At the HSE06 hybrid DFT level, monoclinic K2Mn3V2O8(OH)2 in C2/m shows a calculated direct band gap of 3.31 eV.
According to r2SCAN meta-GGA, Sc4RuPt3 in P4/mmm has a bare plasma frequency ωpl of 5.83 eV, a Fermi velocity vF (rms) of 7.11 ×10⁵ m/s, a ρ0 × λ of 10.8 ×10⁻¹⁶ Ω m², a ħω_p,min of 5.58 eV, a largest intraband plasma frequency of 6.30 eV and a ρλ product along the best axis of 8.92 ×10⁻¹⁶ Ω m².
At the r2SCAN meta-GGA level, orthorhombic VCo2B4 in Immm shows a L* value of 79, an a* of 1, a yellowness (b*) of 9 and a chroma in the CIE L*a*b* colour space of 9.
At the r2SCAN meta-GGA level, triclinic La10MgGa9O30 in P-1 shows a V/N of 11.8 Å³/atom.